Calculated properties

Compound & Symmetry & Theory & Work function Φ [eV] \\
\hline
(21$\bar{3}$0)-oriented Zr$_2$Fe$_3$Ge surface & P6$_3$/mmc, no. 194 & r2SCAN meta-GGA & 3.86 \\